| Compound | Space group | Theory | Calculated Eg [eV] |
|---|---|---|---|
| Sr7HgTa32O88 | C2 | HSE06 | 4.98 |